wurtzite Al0.75Sc0.25N with Ga on 16.7% of the cation sites, (0001) film at +1% biaxial strain, one quasi-random Al28Sc12Ga8N48 cell, single domain; LDA (remark: not checked against measurements); elastic tensor component C11 311 GPa; elastic tensor component C12 145 GPa; elastic tensor component C13 130 GPa; elastic tensor component C33 222 GPa; elastic tensor component C44 102 GPa